The point defect F_H (next to 2 K and 4 Rb) in cubic KRb3H4 (Pm-3m, #221) (1 of 16 replaced) was studied in DFT-HSE06, where its computed largest spacing between adjacent energy levels near the Fermi level equals 3.727 eV and its computed gap between the highest occupied and lowest unoccupied levels equals 3.727 eV.